DFT results

formula  case  method  remark  result
H-saturated Si(001)-(2×1) surface  reaction GeCl2(g) + H* → GeHCl2* (insertion in a surface bond) at a surface Ge atom next to Ge, 2.36 nm² supercell  rev-vdW-DF2//r2SCAN+rVV10  not checked against measurements  activation barrier (from the adsorbed state) 1.15 eV; transition-state energy (relative to the separated reactants) 0.53 eV; reverse barrier 1.41 eV; overall barrier (largest rise from any state to a later one) 1.15 eV
reaction Ru(EtCp)2* → Ru(cyclo[C(CHCH3)CHCHCHCH])(EtCp)* + H* on Ru/Si-terminated CsCl-type RuSi(110)  -  optB88-vdW//rev-vdW-DF2  the same calculation in rev-vdW-DF2 missed its lab check  activation barrier from the adsorbed reactant 0.94 eV; energy of the transition state relative to the gas-phase reactant -0.08 eV